We ran r2SCAN with half a core hole on an O atom (neighbours Zn at 1.94 Å (which has 3 O), Ga at 1.94 Å (4 O), Ga at 1.97 Å (4 O), Zn at 2.37 Å (4 O); 2.0 Å from the defect) at an O vacancy (charge +2; the missing O was bonded to 2 Ga and 1 Zn; nearest metals Ga at 1.6 Å, Ga at 2.0 Å, Zn at 2.4 Å, Ga at 3.3 Å and Zn at 3.3 Å) in amorphous In-Ga-Zn oxide (In:Ga:Zn = 1:3:6) (1 eV broadening, energy scale calibrated to ZnO's measured peak) (remark: such values missed their lab check; a learned potential made the glass; includes a lasting rearrangement of the glass) and found that its rising-edge energy at 0.25 Mb in the O K-edge absorption spectrum is 532.34 eV, its center of gravity of the O K-edge absorption from 528 to 548 eV is 538.49 eV, its position of the 1st of 2 absorption peaks at the O K edge is 534.2 eV and its photon energy of O K-edge absorption peak 2 of 2 is 536.9 eV.
When an O atom (neighbours In at 2.10 Å (which has 6 O), In at 2.19 Å (5 O), In at 2.21 Å (5 O), In at 2.27 Å (6 O)) in amorphous In-Zn oxide (In:Zn = 5:1) (defect-free, quenched sample 7, 1 eV broadening, energy scale calibrated to ZnO's measured peak) is calculated with r2SCAN with half a core hole (remark: such values missed their lab check; a learned potential made the glass), the rising-edge energy at 0.25 Mb in the O K-edge absorption spectrum is 531.23 eV, the center of gravity of the O K-edge absorption from 528 to 548 eV is 538.69 eV, the position of the 1st of 4 absorption peaks at the O K edge is 533.1 eV, the photon energy of O K-edge absorption peak 2 of 4 is 535.6 eV, the O K-edge photoabsorption peak location (no. 3 of 4) is 539.9 eV and the E_peak (O K-edge XAS, peak 4 of 4) is 543.2 eV.
We ran r2SCAN with half a core hole on an O atom (neighbours In at 2.02 Å (which has 4 O), In at 2.08 Å (6 O), In at 2.18 Å (6 O)) in amorphous phase of In-Ga-Zn-O with 2:3:1 cation stoichiometry (no defects, quench #4, broadening = 1 eV, energy calibrated to expt. ZnO peak) (remark: such values missed their lab check; a learned potential made the glass) and found that its rising-edge energy at 0.25 Mb in the O K-edge absorption spectrum is 531.03 eV, its center of gravity of the O K-edge absorption from 528 to 548 eV is 538.52 eV, its position of the 1st of 4 absorption peaks at the O K edge is 533.2 eV, its photon energy of O K-edge absorption peak 2 of 4 is 537.5 eV, its O K-edge photoabsorption peak location (no. 3 of 4) is 540.2 eV and its E_peak (O K-edge XAS, peak 4 of 4) is 544.7 eV.
We ran r2SCAN with half a core hole on an O atom (neighbours Zn at 1.89 Å (which has 4 O), In at 2.11 Å (6 O), In at 2.18 Å (6 O), In at 2.27 Å (6 O)) in amorphous In-Zn oxide (In:Zn = 2:1) (defect-free, quenched sample 7, 1 eV broadening, energy scale calibrated to ZnO's measured peak) (remark: such values missed their lab check; a learned potential made the glass) and found that its rising-edge energy at 0.25 Mb in the O K-edge absorption spectrum is 531.77 eV, its center of gravity of the O K-edge absorption from 528 to 548 eV is 538.80 eV, its position of the 1st of 3 absorption peaks at the O K edge is 533.5 eV, its photon energy of O K-edge absorption peak 2 of 3 is 538.6 eV and its O K-edge photoabsorption peak location (no. 3 of 3) is 542.7 eV.
We ran r2SCAN with half a core hole on an O atom (neighbours In at 2.05 Å (which has 5 O), In at 2.10 Å (5 O), In at 2.15 Å (5 O)) in amorphous InGaZnO₄ (a-InGaZnO₄) (no defects, quench #4, broadening = 1 eV, energy calibrated to expt. ZnO peak) (remark: such values missed their lab check; a learned potential made the glass) and found that its rising-edge energy at 0.25 Mb in the O K-edge absorption spectrum is 531.13 eV, its center of gravity of the O K-edge absorption from 528 to 548 eV is 538.32 eV, its position of the 1st of 5 absorption peaks at the O K edge is 532.8 eV, its photon energy of O K-edge absorption peak 2 of 5 is 536.0 eV, its O K-edge photoabsorption peak location (no. 3 of 5) is 538.1 eV and its E_peak (O K-edge XAS, peak 4 of 5) is 540.3 eV.
We ran r2SCAN with half a core hole on an O atom (neighbours Ga at 1.90 Å (which has 4 O), Ga at 1.92 Å (4 O), In at 2.08 Å (4 O); 2.44 Å from the defect) at an O vacancy (charge 0; the missing O was bonded to 3 Ga; nearest metals Ga at 1.4 Å, Ga at 1.7 Å, Ga at 2.0 Å, Ga at 3.3 Å and Ga at 3.7 Å) in amorphous phase of In-Ga-Zn-O with 1:4:1 cation stoichiometry (spectral broadening 1 eV, measured ZnO peak used as the energy calibration standard) (remark: such values missed their lab check; a learned potential made the glass; includes a lasting rearrangement of the glass) and found that its rising-edge energy at 0.25 Mb in the O K-edge absorption spectrum is 532.32 eV, its center of gravity of the O K-edge absorption from 528 to 548 eV is 538.80 eV, its position of the 1st of 3 absorption peaks at the O K edge is 534.0 eV, its photon energy of O K-edge absorption peak 2 of 3 is 537.4 eV and its O K-edge photoabsorption peak location (no. 3 of 3) is 544.1 eV.
We ran r2SCAN with a full core hole on an O atom (neighbours Ga at 1.81 Å (which has 4 O), Zn at 1.88 Å (3 O), Zn at 1.96 Å (4 O)) in amorphous Ga-Zn oxide (Ga:Zn = 5:1) (defect-free, quenched sample 6, 1 eV broadening, energy scale calibrated to ZnO's measured peak) (remark: such values missed their lab check; a learned potential made the glass) and found that its rising-edge energy at 0.25 Mb in the O K-edge absorption spectrum is 532.33 eV, its center of gravity of the O K-edge absorption from 528 to 548 eV is 538.84 eV, its position of the 1st of 4 absorption peaks at the O K edge is 534.3 eV, its photon energy of O K-edge absorption peak 2 of 4 is 536.2 eV, its O K-edge photoabsorption peak location (no. 3 of 4) is 540.7 eV and its E_peak (O K-edge XAS, peak 4 of 4) is 546.4 eV.
We ran LAK with a full core hole on r2SCAN geometries on an O atom (neighbours Ga at 1.86 Å (which has 4 O), Ga at 1.88 Å (5 O), Ga at 1.95 Å (5 O)) in amorphous Ga₂O₃ (a-Ga₂O₃) (no defects, quench #6, broadening = 1 eV, energy calibrated to expt. ZnO peak) (remark: such values missed their lab check; a learned potential made the glass) and found that its rising-edge energy at 0.25 Mb in the O K-edge absorption spectrum is 532.90 eV, its center of gravity of the O K-edge absorption from 528 to 548 eV is 538.74 eV, its position of the 1st of 3 absorption peaks at the O K edge is 534.8 eV, its photon energy of O K-edge absorption peak 2 of 3 is 537.0 eV and its O K-edge photoabsorption peak location (no. 3 of 3) is 542.4 eV.
We ran r2SCAN with half a core hole on an O atom (neighbours Ga at 1.89 Å (which has 4 O), Ga at 1.90 Å (4 O), Ga at 2.02 Å (4 O); 1.98 Å from the defect) at an O vacancy (charge 0; the missing O was bonded to 3 Ga; nearest metals Ga at 1.5 Å, Ga at 1.7 Å, Ga at 1.9 Å, Ga at 3.6 Å and Ga at 3.6 Å) in amorphous In-Ga-O with In:Ga = 1:5 (spectral broadening 1 eV, measured ZnO peak used as the energy calibration standard) (remark: such values missed their lab check; a learned potential made the glass) and found that its rising-edge energy at 0.25 Mb in the O K-edge absorption spectrum is 531.60 eV, its center of gravity of the O K-edge absorption from 528 to 548 eV is 539.16 eV, its position of the 1st of 5 absorption peaks at the O K edge is 532.9 eV, its photon energy of O K-edge absorption peak 2 of 5 is 534.5 eV, its O K-edge photoabsorption peak location (no. 3 of 5) is 537.8 eV and its E_peak (O K-edge XAS, peak 4 of 5) is 540.0 eV.
When an O atom (neighbours Ga at 1.82 Å (which has 4 O), In at 2.06 Å (6 O), In at 2.06 Å (6 O)) in amorphous In-Ga oxide (In:Ga = 2:1) (defect-free, quenched sample 7, 1 eV broadening, energy scale calibrated to ZnO's measured peak) is calculated with LAK with a full core hole on r2SCAN geometries (remark: such values missed their lab check; a learned potential made the glass), the rising-edge energy at 0.25 Mb in the O K-edge absorption spectrum is 531.61 eV, the center of gravity of the O K-edge absorption from 528 to 548 eV is 539.20 eV, the position of the 1st of 4 absorption peaks at the O K edge is 533.6 eV, the photon energy of O K-edge absorption peak 2 of 4 is 535.8 eV, the O K-edge photoabsorption peak location (no. 3 of 4) is 541.0 eV and the E_peak (O K-edge XAS, peak 4 of 4) is 547.3 eV.
When an O atom (of a hydroxyl; neighbours Zn at 1.99 Å (which has 4 O), Zn at 2.03 Å (4 O), Zn at 2.12 Å (6 O); H at 0.986 Å; 0.99 Å from the defect) at interstitial H (charge +1; as a hydroxyl; nearest metals Zn at 2.3 Å, Zn at 2.4 Å, In at 2.5 Å, Zn at 2.5 Å and Zn at 2.6 Å) in amorphous In-Zn-O with In:Zn = 1:2 (spectral broadening 1 eV, measured ZnO peak used as the energy calibration standard) is calculated with r2SCAN with half a core hole (remark: such values missed their lab check; a learned potential made the glass), the rising-edge energy at 0.25 Mb in the O K-edge absorption spectrum is 533.76 eV, the center of gravity of the O K-edge absorption from 528 to 548 eV is 540.28 eV and the photon energy at the only peak of the oxygen K-edge X-ray absorption spectrum is 539.6 eV.
We ran r2SCAN with a full core hole on an O atom (neighbours Zn at 1.94 Å (which has 4 O), Zn at 2.01 Å (4 O), Zn at 2.02 Å (4 O), Zn at 2.03 Å (4 O)) in amorphous Ga-Zn-O with Ga:Zn = 1:5 (no defects, quench #4, broadening = 1 eV, energy calibrated to expt. ZnO peak) (remark: such values missed their lab check; a learned potential made the glass) and found that its rising-edge energy at 0.25 Mb in the O K-edge absorption spectrum is 531.79 eV, its center of gravity of the O K-edge absorption from 528 to 548 eV is 538.82 eV, its position of the 1st of 3 absorption peaks at the O K edge is 533.8 eV, its photon energy of O K-edge absorption peak 2 of 3 is 538.8 eV and its O K-edge photoabsorption peak location (no. 3 of 3) is 542.4 eV.
When an O atom (neighbours Ga at 1.87 Å (which has 5 O), In at 2.10 Å (5 O), In at 2.17 Å (6 O), In at 2.47 Å (6 O)) in amorphous In-Ga-O with In:Ga = 1:2 (no defects, quench #5, broadening = 1 eV, energy calibrated to expt. ZnO peak) is calculated with r2SCAN with half a core hole (remark: such values missed their lab check; a learned potential made the glass), the rising-edge energy at 0.25 Mb in the O K-edge absorption spectrum is 531.91 eV, the center of gravity of the O K-edge absorption from 528 to 548 eV is 538.93 eV, the position of the 1st of 3 absorption peaks at the O K edge is 533.6 eV, the photon energy of O K-edge absorption peak 2 of 3 is 535.3 eV and the O K-edge photoabsorption peak location (no. 3 of 3) is 539.1 eV.
We ran r2SCAN with half a core hole on an O atom (neighbours Ga at 1.89 Å (which has 5 O), Ga at 1.92 Å (5 O), In at 2.17 Å (5 O)) in amorphous phase of In-Ga-Zn-O with 2:1:2 cation stoichiometry (no defects, quench #6, broadening = 1 eV, energy calibrated to expt. ZnO peak) (remark: such values missed their lab check; a learned potential made the glass) and found that its rising-edge energy at 0.25 Mb in the O K-edge absorption spectrum is 531.72 eV, its center of gravity of the O K-edge absorption from 528 to 548 eV is 539.02 eV, its position of the 1st of 4 absorption peaks at the O K edge is 534.6 eV, its photon energy of O K-edge absorption peak 2 of 4 is 537.1 eV, its O K-edge photoabsorption peak location (no. 3 of 4) is 540.0 eV and its E_peak (O K-edge XAS, peak 4 of 4) is 546.7 eV.
When an O atom (neighbours In at 2.07 Å (which has 4 O), In at 2.14 Å (5 O), In at 2.17 Å (5 O); 2.42 Å from the defect) at an O vacancy (charge 0; the missing O was bonded to 4 In; nearest metals In at 1.8 Å, In at 2.0 Å, In at 2.4 Å, In at 2.7 Å and In at 3.9 Å) in amorphous phase of In-Ga-Zn-O with 10:1:1 cation stoichiometry (spectral broadening 1 eV, measured ZnO peak used as the energy calibration standard) is calculated with LAK with a full core hole on r2SCAN geometries (remark: such values missed their lab check; a learned potential made the glass), the rising-edge energy at 0.25 Mb in the O K-edge absorption spectrum is 530.72 eV, the center of gravity of the O K-edge absorption from 528 to 548 eV is 538.01 eV, the position of the 1st of 4 absorption peaks at the O K edge is 532.5 eV, the photon energy of O K-edge absorption peak 2 of 4 is 536.8 eV, the O K-edge photoabsorption peak location (no. 3 of 4) is 538.1 eV and the E_peak (O K-edge XAS, peak 4 of 4) is 539.9 eV.
We ran r2SCAN with half a core hole on an O atom (neighbours Zn at 1.88 Å (which has 3 O), Zn at 2.03 Å (4 O), Zn at 2.03 Å (5 O), In at 2.15 Å (6 O)) in amorphous In-Zn-O with In:Zn = 1:5 (no defects, quench #6, broadening = 1 eV, energy calibrated to expt. ZnO peak) (remark: such values missed their lab check; a learned potential made the glass) and found that its rising-edge energy at 0.25 Mb in the O K-edge absorption spectrum is 531.60 eV, its center of gravity of the O K-edge absorption from 528 to 548 eV is 539.04 eV, its position of the 1st of 3 absorption peaks at the O K edge is 534.1 eV, its photon energy of O K-edge absorption peak 2 of 3 is 537.9 eV and its O K-edge photoabsorption peak location (no. 3 of 3) is 542.9 eV.
When an O atom (neighbours Ga at 1.97 Å (which has 5 O), Zn at 2.06 Å (5 O), In at 2.17 Å (6 O), In at 2.20 Å (5 O)) in amorphous In-Ga-Zn oxide (In:Ga:Zn = 4:2:3) (defect-free, quenched sample 6, 1 eV broadening, energy scale calibrated to ZnO's measured peak) is calculated with r2SCAN with a full core hole (remark: such values missed their lab check; a learned potential made the glass), the rising-edge energy at 0.25 Mb in the O K-edge absorption spectrum is 531.84 eV, the center of gravity of the O K-edge absorption from 528 to 548 eV is 538.80 eV, the position of the 1st of 3 absorption peaks at the O K edge is 534.2 eV, the photon energy of O K-edge absorption peak 2 of 3 is 538.2 eV and the O K-edge photoabsorption peak location (no. 3 of 3) is 540.8 eV.
We ran r2SCAN with half a core hole on the mean spectrum of 8 random O atoms in amorphous phase of In-Ga-Zn-O with 3:1:2 cation stoichiometry (no defects, quench #6, broadening = 1 eV, energy calibrated to expt. ZnO peak) (remark: such values missed their lab check; a learned potential made the glass) and found that its rising-edge energy at 0.25 Mb in the O K-edge absorption spectrum is 531.72 eV, its center of gravity of the O K-edge absorption from 528 to 548 eV is 538.67 eV and its photon energy at the only peak of the oxygen K-edge X-ray absorption spectrum is 535.1 eV.
When an O atom (neighbours In at 2.05 Å (which has 5 O), Zn at 2.16 Å (5 O), In at 2.28 Å (6 O), In at 2.29 Å (6 O)) in amorphous In-Ga-Zn oxide (In:Ga:Zn = 2:1:3) (defect-free, quenched sample 6, 1 eV broadening, energy scale calibrated to ZnO's measured peak) is calculated with r2SCAN with half a core hole (remark: such values missed their lab check; a learned potential made the glass), the rising-edge energy at 0.25 Mb in the O K-edge absorption spectrum is 530.94 eV, the center of gravity of the O K-edge absorption from 528 to 548 eV is 538.12 eV, the position of the 1st of 2 absorption peaks at the O K edge is 532.9 eV and the photon energy of O K-edge absorption peak 2 of 2 is 539.8 eV.